First-principles data

With transition-state theory on ωB97M-V//r2SCAN+rVV10, we obtain for the reaction C2H5* + H* → C2H6(g) (recombinative desorption) at two top atoms that face each other across a trough (In-C2H5 and As-H) on otherwise unpassivated InAs(110) surface (1.57 nm² simulation cell) (remark: r2SCAN+rVV10 missed its lab check on barriers) a log10 of k in 1/s for the activated step at a temperature of 400 °C of 3.7, a log10 of k in 1/s for the activated step at a temperature of 550 °C of 5.3 and a log10 of k in 1/s for the activated step at a temperature of 700 °C of 6.4.
With transition-state theory on RPBE//r2SCAN+rVV10, we obtain for the reaction SiCl3* → SiCl2* + Cl* (further dissociation; following Si2Cl6 → SiCl3* + SiCl3*; the grafted Si is bonded to one Ge of the surface; SiCl3 = trichlorosilyl) on Ge(100)-p(2×2) with tilted dimers and no adsorbates (1.28 nm² simulation cell) (remark: not checked against measurements; the saddle may be that of another motion) a log10 of k in 1/s for the activated step at a temperature of 100 °C of -0.9, a log10 of k in 1/s for the activated step at a temperature of 200 °C of 2.1, a log10 of k in 1/s for the activated step at a temperature of 300 °C of 4.1 and a log10 of k in 1/s for the activated step at a temperature of 400 °C of 5.5.
With transition-state theory on rev-vdW-DF2//r2SCAN+rVV10, we obtain for the reaction O-H* + TiCp(OMe)3 → O-Ti(C5H5)(OMe)2* + MeOH (first ligand exchange) on (101) surface of α-cristobalite SiO₂ with 4.9 Q³ silanols per nm² (computational cell spanning 1.63 nm^2) (remark: r2SCAN+rVV10 missed its lab check on barriers) a decadic logarithm of the unimolecular rate constant (s⁻¹) for reaction of the adsorbed complex at 100 °C of 6.1, a decadic logarithm of the unimolecular rate constant (s⁻¹) for reaction of the adsorbed complex at 200 °C of 7.2, a decadic logarithm of the unimolecular rate constant (s⁻¹) for reaction of the adsorbed complex at 300 °C of 7.9 and a decadic logarithm of the unimolecular rate constant (s⁻¹) for reaction of the adsorbed complex at 400 °C of 8.4.
Calculations on the reaction As (adatom) + P (top layer) → As (top layer) + P (adatom) (an adatom's exchange into the top layer) on clean InP(110) (1.47 nm² cell) with transition-state theory on HSE06-D3(BJ)//r2SCAN+rVV10 (remark: not checked against measurements) yield a log10 of k in 1/s for the activated step at a temperature of 400 °C of 7.7, a log10 of k in 1/s for the activated step at a temperature of 550 °C of 8.6 and a log10 of k in 1/s for the activated step at a temperature of 700 °C of 9.3.